When orthorhombic Y5Ge2Te2 (Cmce, No. 64) is calculated with r2SCAN+rVV10, the theoretical density is 5.99 g/cm3, the decomposition energy (negative if stable) is 66 meV/atom, the cohesion energy is 5.10 eV/atom and the DOS(EF) is 0.76 per eV per atom.
When monoclinic Ca5VO6 (C2/m, No. 12) is calculated with HSE06, the phonon mean free path at 50% cumulative lattice thermal conductivity at 300 K (BTE, HSE06) is 63.1 nm, the four-phonon scattering rate normalized to the total rate for heat-carrying phonons at 300 K (BTE at the HSE06 level) is 7.2 % and the increase in lattice thermal conductivity on isotopic purification at 300 K (HSE06) is 1.31 %.
When monoclinic Cu2MgIn2S5 (Cm, No. 8) is calculated with derived from AMSET without the carriers' screening of phonons (r2SCAN's bands fitted to HSE06's, with spin-orbit coupling), and from the phonons' Boltzmann equation (r2SCAN), the figure of merit zT at 600 K and optimal hole doping, with κl scaled from its 300 K value is 0.133.
We ran r2SCAN+rVV10 on Cd2AsI (I-42d) and found that its magnetic moment per atom is 0.0 μ_B/atom.
We ran r2SCAN+rVV10 on orthorhombic Pd2Bi (Cmc21, No. 36) and found that its V/N is 19 Å^3/atom.
When cubic Zr3TaC4 (Pm-3m, No. 221) is calculated with r²SCAN, the charge-current spin polarization Pj (majority spin positive) is 0.00 %, the ħω_p (minimum over directions) is 5.03 eV, the intraband plasma frequency maximised over crystal directions is 5.03 eV, the ρλ is 15.4 10⁻¹⁶ Ω m², the best-axis resistivity scaling figure of merit ρ0 × λ is 15.4 10⁻¹⁶ Ω m² and the ρ × λ (worst-case axis) is 15.4 10⁻¹⁶ Ω m².
We ran r2SCAN+rVV10 on orthorhombic Ca2LaIr (021) (Pnma, No. 62) and found that its WF is 2.7 eV.
We ran HSE06 on monoclinic Ag2SiS3 (P21/c, No. 14) and found that its calculated electronic band gap is 2.5 eV.
When tetragonal BaNiS2 (P4/nmm, No. 129) is calculated with r2SCAN+rVV10, the magnetic moment per atom is 0.0 μ_B/atom.
We ran r2SCAN+rVV10 on tetragonal SrCu2As2 (I4/mmm, No. 139) and found that its magnetic moment per atom is 0.0 μ_B/atom.
We ran r²SCAN on orthorhombic CaCuCd2 (Cmcm, No. 63) and found that its incompressibility is 55 GPa.
When monoclinic Dy2NiSi2 (C2/m, No. 12) is calculated with r²SCAN, the V/N is 19 Å^3/atom.